compound & symmetry & method & result \\
\hline
Sc2S3-type lutetium(III) selenide & - & the study of doping limits (r²SCAN, against HSE06's band edges) & upper limit of the Fermi level under n-type doping, measured down from the CBM -0.97 eV; p-type pinning level E$_{pin}$ − E$_{VBM}$ 0.33 eV; doping limit (lesser of n-type and p-type) -0.97 eV \\
Mg2Si5N8 & Cc & the study of doping limits (r²SCAN, against HSE06's band edges) & upper limit of the Fermi level under n-type doping, measured down from the CBM 1.00 eV \\
GaO$_{6}$Tb$_{3}$ & Cmc2$_{1}$, orthorhombic & the study of doping limits (r²SCAN, against HSE06's band edges) & upper limit of the Fermi level under n-type doping, measured down from the CBM 0.76 eV; p-type pinning level E$_{pin}$ − E$_{VBM}$ 0.89 eV \\
CdS$_{3}$Zn$_{2}$ & Cc, monoclinic & the study of doping limits (r²SCAN, against HSE06's band edges) & upper limit of the Fermi level under n-type doping, measured down from the CBM -0.20 eV; p-type pinning level E$_{pin}$ − E$_{VBM}$ -0.17 eV; max(n-type doping limit below CBM, p-type doping limit above VBM) -0.17 eV \\
C$_{2}$H$_{4}$O$_{2}$N$_{2}$ & P2$_{1}$/c, monoclinic & the study of doping limits (r²SCAN+rVV10, against HSE06's band edges) & upper limit of the Fermi level under n-type doping, measured down from the CBM 2.91 eV; p-type pinning level E$_{pin}$ − E$_{VBM}$ 1.96 eV \\
ErSbO4 & P-1 & the study of doping limits (r²SCAN, against HSE06's band edges) & upper limit of the Fermi level under n-type doping, measured down from the CBM 0.05 eV; p-type pinning level E$_{pin}$ − E$_{VBM}$ 1.66 eV \\
Dy2Se3 & Pnma & the study of doping limits (r²SCAN, against HSE06's band edges) & upper limit of the Fermi level under n-type doping, measured down from the CBM -1.219 eV; p-type pinning level E$_{pin}$ − E$_{VBM}$ -0.15 eV \\
K$_{3}$O$_{6}$Te$_{2}$Tl & P$\bar{3}$, trigonal & the study of doping limits (r²SCAN, against HSE06's band edges) & upper limit of the Fermi level under n-type doping, measured down from the CBM 1.95 eV \\
Ag$_{2}$CuPS$_{4}$ & I$\bar{4}$, tetragonal & the study of doping limits (r²SCAN, against HSE06's band edges) & upper limit of the Fermi level under n-type doping, measured down from the CBM 1.23 eV; p-type pinning level E$_{pin}$ − E$_{VBM}$ -0.41 eV; doping limit (lesser of n-type and p-type) -0.41 eV \\
B$_{6}$O$_{13}$Zn$_{4}$ & I$\bar{4}$3m, cubic & the study of doping limits (r²SCAN, against HSE06's band edges) & upper limit of the Fermi level under n-type doping, measured down from the CBM 0.33 eV; p-type pinning level E$_{pin}$ − E$_{VBM}$ 1.11 eV \\
defect chalcopyrite zinc gallium telluride & I$\bar{4}$, tetragonal & the study of doping limits (r²SCAN+rVV10, against HSE06's band edges) & upper limit of the Fermi level under n-type doping, measured down from the CBM 0.56 eV; p-type pinning level E$_{pin}$ − E$_{VBM}$ 0.33 eV; doping limit (lesser of n-type and p-type) 0.33 eV \\
AlInSe$_{3}$ & P6$_{1}$, hexagonal & the study of doping limits (r²SCAN+rVV10, against HSE06's band edges) & upper limit of the Fermi level under n-type doping, measured down from the CBM 0.16 eV; p-type pinning level E$_{pin}$ − E$_{VBM}$ 0.49 eV; max(n-type doping limit below CBM, p-type doping limit above VBM) 0.49 eV \\
Ag$_{2}$GeSe$_{4}$Sr & I$\bar{4}$, tetragonal & the study of doping limits (r²SCAN, against HSE06's band edges) & upper limit of the Fermi level under n-type doping, measured down from the CBM 0.95 eV \\
CaCd2P2 & P-3m1 & the study of doping limits (r²SCAN, against HSE06's band edges) & upper limit of the Fermi level under n-type doping, measured down from the CBM 0.32 eV; p-type pinning level E$_{pin}$ − E$_{VBM}$ -0.52 eV \\
Y2Se2S & Immm & the study of doping limits (r²SCAN+rVV10, against HSE06's band edges) & upper limit of the Fermi level under n-type doping, measured down from the CBM -0.99 eV; p-type pinning level E$_{pin}$ − E$_{VBM}$ 0.72 eV \\
alpha-tin tungstate & - & the study of doping limits (r²SCAN, against HSE06's band edges) & upper limit of the Fermi level under n-type doping, measured down from the CBM 0.42 eV; p-type pinning level E$_{pin}$ − E$_{VBM}$ 0.83 eV; doping limit (lesser of n-type and p-type) 0.42 eV \\
cubic perovskite strontium metasilicate & - & the study of doping limits (r²SCAN, against HSE06's band edges) & upper limit of the Fermi level under n-type doping, measured down from the CBM 0.60 eV; p-type pinning level E$_{pin}$ − E$_{VBM}$ 0.87 eV; doping limit (lesser of n-type and p-type) 0.60 eV \\
BCa$_{3}$N$_{3}$ & P4/mmm, tetragonal & the study of doping limits (r²SCAN, against HSE06's band edges) & upper limit of the Fermi level under n-type doping, measured down from the CBM -0.76 eV; p-type pinning level E$_{pin}$ − E$_{VBM}$ -0.01 eV \\
BaBi$_{2}$O$_{4}$ & C2/m, monoclinic & the study of doping limits (r²SCAN+rVV10, against HSE06's band edges) & upper limit of the Fermi level under n-type doping, measured down from the CBM 0.57 eV \\
BGa$_{7}$N$_{8}$ & Cm, monoclinic & the study of doping limits (r²SCAN, against HSE06's band edges) & upper limit of the Fermi level under n-type doping, measured down from the CBM 0.80 eV; p-type pinning level E$_{pin}$ − E$_{VBM}$ 1.13 eV; max(n-type doping limit below CBM, p-type doping limit above VBM) 1.13 eV \\
orthorhombic ZnGeN2 & Pna21 & the study of doping limits (r²SCAN, against HSE06's band edges) & upper limit of the Fermi level under n-type doping, measured down from the CBM -0.014 eV; p-type pinning level E$_{pin}$ − E$_{VBM}$ 1.24 eV \\
chalcopyrite cadmium germanium arsenide & - & the study of doping limits (r²SCAN, against HSE06's band edges) & upper limit of the Fermi level under n-type doping, measured down from the CBM -0.61 eV; p-type pinning level E$_{pin}$ − E$_{VBM}$ -0.31 eV; doping limit (lesser of n-type and p-type) -0.61 eV \\
Ge3Sb2O9 & P63/m & the study of doping limits (r²SCAN+rVV10, against HSE06's band edges) & upper limit of the Fermi level under n-type doping, measured down from the CBM 1.30 eV \\
Ag$_{2}$HgS$_{4}$Si & I$\bar{4}$2m, tetragonal & the study of doping limits (r²SCAN, against HSE06's band edges) & upper limit of the Fermi level under n-type doping, measured down from the CBM 0.45 eV; p-type pinning level E$_{pin}$ − E$_{VBM}$ 0.35 eV; doping limit (lesser of n-type and p-type) 0.35 eV \\